Computed values

crystal & case & theory & Ga-I distance in the product between the atoms that were meant to bond [Å] \\
\hline
GaN(10-10) surface with one OH on every surface Ga atom and one H on every surface N atom & etch step *Ga + *OH + HI(g) → *Ga-I + H2O(g) (HI turning OH into H2O), cell area 0.99 nm² & r2SCAN+rVV10 & 4.04 \\